Simulation summary

Compound & Space group & System & Functional & Result \\
\hline
Cu2PbSe4Zn & I-42m & - & LDA & density of states N(E) averaged over approximately E_F ± 0.2 eV 0.303 states/eV per atom \\
C2TaV2 & R-3m & fixed HfV2C2 cell & HSE & density of states N(E) averaged over approximately E_F ± 0.2 eV 0.401 states/eV per atom \\
B2GaLa2N2Ni & P-4m2 & - & HSE & density of states N(E) averaged over approximately E_F ± 0.2 eV 0.259 states/eV per atom; G_VRH 84.07 GPa; E_VRH 212.3 GPa; elastic constant C11 240.7 GPa; elastic constant C12 115.1 GPa; elastic constant C13 86.32 GPa \\
BaMg3La2 & P4/mmm & - & AM05 & density of states N(E) averaged over approximately E_F ± 0.2 eV 0.892 states/eV per atom \\